{"compound": "InTi₂", "space_group": "Cmcm, no. 63", "system": "-2.25% biaxial strain in the (001) plane", "method": "GGA-PBEsol", "density of states within about 0.2 eV of the Fermi energy [states/eV per atom]": 0.970, "energy difference ΔE with respect to the unstrained lattice [meV per atom]": 15.24, "⟨σ∥⟩ (tension positive) [GPa]": -6.434}
{"compound": "RhRuTa₂", "space_group": "Fm3̄m, no. 225", "method": "MS-PBEl", "density of states within about 0.2 eV of the Fermi energy [states/eV per atom]": 1.412, "average vF [10⁵ m/s]": 3.266}
{"compound": "PtScMg", "space_group": "Cmcm, no. 63", "system": "-1.5% biaxial strain in the (001) plane", "method": "DFT-LDA", "density of states within about 0.2 eV of the Fermi energy [states/eV per atom]": 0.634}
{"compound": "L11 NiCu", "method": "r2SCAN+rVV10", "density of states within about 0.2 eV of the Fermi energy [states/eV per atom]": 0.782, "average vF [10⁵ m/s]": 4.035, "spin polarization P close to the Fermi level [%]": -52.67, "largest on-site spin moment [Bohr magnetons]": 0.453}
{"compound": "TaTi3Si4", "space_group": "Pmm2", "method": "GGA-PBEsol", "density of states within about 0.2 eV of the Fermi energy [states/eV per atom]": 0.456, "arithmetic mean of the Voigt and Reuss shear moduli [GPa]": 92.72, "modulus of elasticity (Hill average) [GPa]": 232.8, "νH": 0.255, "speed of sound (longitudinal, polycrystalline) [km/s]": 6.790, "transverse sound velocity vt of the polycrystalline aggregate [km/s]": 3.892}
{"compound": "1T-VSe₂", "system": "+4.5% shear strain between [1-100] and [11-20]", "method": "LDA (VWN)", "density of states within about 0.2 eV of the Fermi energy [states/eV per atom]": 0.883, "average vF [10⁵ m/s]": 2.666, "spin polarization P close to the Fermi level [%]": 0.26, "largest on-site spin moment [Bohr magnetons]": 0.104}
{"compound": "ordered Mg₀.₅Zn₀.₅Y", "space_group": "P4/mmm, no. 123", "method": "r²SCAN", "density of states within about 0.2 eV of the Fermi energy [states/eV per atom]": 0.954, "average vF [10⁵ m/s]": 2.389, "Drude ħω_p (rms average over x, y and z) [eV]": 2.983, "Drude ħω_p (ab-plane component) [eV]": 2.693, "ħω_p,c [eV]": 3.492, "product of resistivity and electron mean free path, averaged over directions [10⁻¹⁶ Ω m²]": 16.52}
{"compound": "Sn₂LaBaO₆", "space_group": "Fm3̄m, no. 225", "system": "on the lattice of BaLaAl2O6", "method": "OFR2", "remark": "doubtful: the average over energy may be far from the value at the Fermi level itself, and can even change the other way", "density of states within about 0.2 eV of the Fermi energy [states/eV per atom]": 0.535}
{"compound": "CuAu₃", "space_group": "I4/mmm, no. 139", "method": "TM", "density of states within about 0.2 eV of the Fermi energy [states/eV per atom]": 0.277, "average vF [10⁵ m/s]": 11.32}
{"compound": "V₃MnP₂", "space_group": "I4mm, no. 107", "method": "r²SCAN", "density of states within about 0.2 eV of the Fermi energy [states/eV per atom]": 0.654, "spin polarization P close to the Fermi level [%]": -0.93, "largest on-site spin moment [Bohr magnetons]": 3.370}
{"compound": "Zn₂ZrY", "space_group": "Amm2, no. 38", "method": "r²SCAN", "density of states within about 0.2 eV of the Fermi energy [states/eV per atom]": 1.114, "average vF [10⁵ m/s]": 2.298, "Drude ħω_p (rms average over x, y and z) [eV]": 3.215, "product of resistivity and electron mean free path, averaged over directions [10⁻¹⁶ Ω m²]": 13.71}
{"compound": "Rh₃ScY₂", "space_group": "P4/mmm, no. 123", "method": "HSE", "density of states within about 0.2 eV of the Fermi energy [states/eV per atom]": 0.312}
{"compound": "Pt₈Co", "space_group": "I4/mmm, no. 139", "method": "mBEEF", "density of states within about 0.2 eV of the Fermi energy [states/eV per atom]": 1.040, "spin polarization P close to the Fermi level [%]": -13.52, "largest on-site spin moment [Bohr magnetons]": 2.329}
{"compound": "Sn₃InBa₂", "space_group": "Cm, no. 8", "method": "rev-vdW-DF2", "density of states within about 0.2 eV of the Fermi energy [states/eV per atom]": 0.538}
{"compound": "InFeNAs", "space_group": "R3m", "method": "GGA-PBEsol", "density of states within about 0.2 eV of the Fermi energy [states/eV per atom]": 0.679, "largest on-site spin moment [Bohr magnetons]": 1.831}
{"compound": "Ti₃N", "space_group": "Cmmm, no. 65", "system": "on the lattice of Ti3O", "method": "GGA-PBEsol", "density of states within about 0.2 eV of the Fermi energy [states/eV per atom]": 0.652, "average vF [10⁵ m/s]": 2.798, "Drude ħω_p (rms average over x, y and z) [eV]": 3.654, "product of resistivity and electron mean free path, averaged over directions [10⁻¹⁶ Ω m²]": 13.75}
{"compound": "Al₂In₃NSb₄", "space_group": "R3m, no. 160", "method": "SCAN+rVV10", "density of states within about 0.2 eV of the Fermi energy [states/eV per atom]": 0.142}
{"compound": "Ta₄C₃Si", "space_group": "Pmm2, no. 25", "method": "rev-vdW-DF2", "density of states within about 0.2 eV of the Fermi energy [states/eV per atom]": 0.324}
{"compound": "Y2TeSe", "space_group": "R3m", "system": "+1.5% uniaxial strain along [11-20]", "method": "HSE", "density of states within about 0.2 eV of the Fermi energy [states/eV per atom]": 0.101, "energy difference ΔE with respect to the unstrained lattice [meV per atom]": 1.613, "uniaxial stress σ (positive in tension) [GPa]": 1.303}
{"compound": "Al5Ga", "space_group": "Cmmm", "method": "HSE", "density of states within about 0.2 eV of the Fermi energy [states/eV per atom]": 0.338}
{"compound": "SnZnSSe", "space_group": "R3̄m, no. 166", "method": "DFT-LDA", "density of states within about 0.2 eV of the Fermi energy [states/eV per atom]": 0.119}
{"compound": "TaZrMn4", "space_group": "F-43m", "system": "on the lattice of HfZrMn4", "method": "r²SCAN", "density of states within about 0.2 eV of the Fermi energy [states/eV per atom]": 0.597, "spin polarization P close to the Fermi level [%]": 49.59, "largest on-site spin moment [Bohr magnetons]": 1.980}
{"compound": "Zr4CN3", "space_group": "Amm2", "method": "HSE", "density of states within about 0.2 eV of the Fermi energy [states/eV per atom]": 0.375}
{"compound": "RhMo", "space_group": "P6̄m2, no. 187", "method": "r²SCAN", "density of states within about 0.2 eV of the Fermi energy [states/eV per atom]": 0.910, "average vF [10⁵ m/s]": 4.986, "arithmetic mean of the Voigt and Reuss shear moduli [GPa]": 111.0, "modulus of elasticity (Hill average) [GPa]": 294.5, "c11 [GPa]": 403.7, "c12 [GPa]": 248.2}